Simulation summary

## MoO2Cl2* + Al* → MoO2Cl* + AlCl* on Mo(110) (14.3 Al/nm² precoverage), 1.12 nm² cell
r2SCAN+rVV10//rev-vdW-DF2 results
remark: the same calculation in rev-vdW-DF2 missed its lab check on clean surfaces' barriers; the barrier may be too low, as DFT didn't follow the whole path; the clean surface was searched harder than the layer
change in transition-state energy from the clean surface, with both energies relative to the gas: 1.61 eV

## reaction Ru(CH2CHCH2)2(cod)* → Ru(CH2CHCH2)2* + cod* on Ru(0001) precovered with 10.1 H per nm², 1.59 nm² cell, cod: 1,5-cyclooctadiene
rev-vdW-DF2 results
remark: this method missed its lab check on clean surfaces' barriers; the search may have missed a lower arrangement of the layer; DFT didn't follow the whole path; the clean surface's value is doubtful; it binds differently on the clean surface
change in transition-state energy from the clean surface, with both energies relative to the gas: 0.32 eV